Formula	Case	Functional	Remark	Harmonic wavenumber [cm-1]
amorphous SiO<sub>2</sub> slab bearing 4.1 OH per square nanometer of surface	band of the bend of OH bonded to Hf and Si (the higher in wavenumber of 2 such; one mode per cell) at the reacting site before the step (O)2HfCl2* + H2O → (O)2HfCl(OH)* + HCl (earlier: HfCl4 binds at O-H and loses Cl as HCl, then the grafted group loses Cl as HCl to another O-H), cell area 1.5 nm²	r²SCAN+rVV10	such values missed their lab check in r2SCAN+rVV10; one small patch, and a learned potential made the glass	1029